DFT results

Compound; Symmetry; Functional; Unit-cell edge length a [Å]; Cell parameter along the c axis [Å]; D_calc [g/cc]; Average distance from each atom to its closest neighbor [Å]; Distance from silicon to the closest atom in its first coordination shell [Å]; Longest center-to-vertex distance in the Si coordination polyhedron [Å]
Pt2Pd3Si4; P3m1; DFT (r2SCAN); 3.620; 12.80; 9.391; 2.392; 2.321; 2.544